compound	system	theory	remark	C_Q (e²qQ/h) of ¹⁷O [MHz]
amorphous InGaZnO4 of low density (5.24 g/cm³)	O atom (bonded to 1 In, 2 Ga and 1 Zn at 1.90 to 2.28 Å), defect-free, quenched sample 2	LAK on r²SCAN geometries	such values missed their lab check; a learned potential made the glass	4.25